GGA-PBEsol run on pyrite PdN2 (space group Pa-3), (001) surface, 9.7 Å film (remark: doubtful: the cells may differ in a second way, such as a distortion that only some of them made, so their differences needn't come from the stated change) finished: surface energy = -0.65 J m-2